DFT results

Calculations on ordered AlAs0.5Sb0.5 [#115] ((001)-plane biaxial strain: +2%) with PBEsol on HSE06 bands + spin-orbit coupling (remark: doubtful) yield a hole mobility at 300 K (mean over directions) of 308.2 cm²/(V s) and a hole mobility at 300 K (in the strained plane, on average) of 281.4 cm²/(V s).

Calculations on ordered Sc0.5Al0.5N [#115] with PBEsol on HSE06 bands + spin-orbit coupling yield a hole mobility at 300 K (mean over directions) of 51.39 cm²/(V s), a hole mobility at 300 K (in the basal plane) of 29.59 cm²/(V s) and a hole mobility at 300 K (along c) of 94.99 cm²/(V s).

Calculations on AlBNAs [R3m] (-3% biaxial strain in the (0001) plane) with PBEsol on HSE06 bands + spin-orbit coupling (remark: doubtful) yield a hole mobility at 300 K (mean over directions) of 293.1 cm²/(V s), a hole mobility at 300 K (in the strained plane, on average) of 427.0 cm²/(V s) and a hole mobility at 300 K (normal to the strained plane) of 25.29 cm²/(V s).